{"compound": "MgLaY", "space_group": "I4mm, no. 107", "system": "+1.12% shear strain between [110] and [001]", "method": "rVV10", "calculated band gap E_g [eV]": 0.0}
{"compound": "TaNbCo6Al4", "space_group": "I4/mmm", "system": "-2.25% biaxial strain in the (001) plane", "method": "HSE06", "calculated band gap E_g [eV]": 0.0}
{"compound": "RhPdCu6", "space_group": "P4/mmm", "system": "on the lattice of RhNiCu6", "method": "MS2", "calculated band gap E_g [eV]": 0.0}
{"compound": "SnB2TiS6", "space_group": "R-3, no. 148", "system": "+0.5% biaxial strain in the (0001) plane", "method": "HSE06", "calculated band gap E_g [eV]": 1.0}
{"compound": "Li5Ni", "space_group": "P-62m", "method": "LDA", "calculated band gap E_g [eV]": 0.0}
{"compound": "ZnAu", "space_group": "R-3m, no. 166", "system": "2 + 2 superlattice", "experiment": "ZnAu (CsCl type, Pm-3m): band gap 0 eV (a metal, no gap)", "method": "HSE06", "calculated band gap E_g [eV]": 0.0}
{"compound": "ordered KZnAs0.5Sb0.5", "space_group": "P-6m2, no. 187", "method": "HSE06", "calculated band gap E_g [eV]": 0.4}
{"compound": "ordered Hf0.5Zr0.5S1.5Te0.5", "space_group": "P3m1, no. 156", "system": "-0.75% biaxial strain in the (0001) plane", "method": "optB86b-vdW", "calculated band gap E_g [eV]": 0.0}
{"compound": "Zr6BSi2", "space_group": "P-62m", "method": "HSE06", "calculated band gap E_g [eV]": 0.0}
{"compound": "RbCa2BO3Br2", "space_group": "R32, no. 155", "method": "PBEsol0", "calculated band gap E_g [eV]": 6.1}
{"compound": "TiNb2TaC4", "space_group": "Pmmm, no. 47", "method": "r2SCAN", "calculated band gap E_g [eV]": 0.0}
{"compound": "CdMgZnS3", "space_group": "Cc", "method": "HISS", "calculated band gap E_g [eV]": 3.7}